First-principles data

crystal; symmetry; method; remark; net moment [μB per atom]
Sb4TeSe5; Cm; r2SCAN+rVV10; -; 0.0
hexagonal KCuTe; P63/mmc; r2SCAN+rVV10; -; 0.0
monoclinic NbWB; C2/m; r²SCAN; -; 0.0
triclinic Li3CuGa2Al2Ge8N16; P1; r²SCAN; -; 0.0
orthorhombic Ba2Sn2Bi; Cmmm; r2SCAN+rVV10; -; 0.0
trigonal Co4(TeO6)(TeO3); P-3; r2SCAN+U+rVV10; the magnetic order is undecided; 0.4
HfZrGeO6; P321; r²SCAN; -; 0.0
cubic Sc3AlO6; Ia-3; HSE06; -; 0.0
ZnSbTe; Pnma; r²SCAN; -; 0.0
monoclinic Mg3WO6; P21/c; r2SCANh; -; 0.0
trigonal AgScHf2S6; P-31m; r2SCAN+rVV10; -; 0.0
tetragonal Ta5Re2Se2; I4/mmm; rev-vdW-DF2; -; 0.0
InTh5Te4; Pmma; optB88-vdW; -; 0.0
monoclinic CHS3; P21; r2SCAN+rVV10; -; 0.0
hexagonal WRu7; P-6m2; r²SCAN; -; 0.0
monoclinic K4Hf3Ti9N16; Pm; r²SCAN; -; 0.0
Zn3SeO4F4; P2/m; r2SCAN+rVV10; -; 0.0
orthorhombic Ba6Ag5; Immm; r²SCAN; -; 0.0
trigonal SrBiSbO6; P312; r²SCAN; -; 0.0
CoNi5RuPt5; Pmmm; r²SCAN; -; 0.9
orthorhombic Ti2GaAl4Ge; Cmmm; PBEsol; -; 0.0
full-Heusler Pd2HfSn; -; PBEsol; -; 0.0
trigonal KSc27As24Te6; P31m; r2SCAN+rVV10; -; 0.0
cubic Rh2NiAl; Fm-3m; r²SCAN; -; 0.5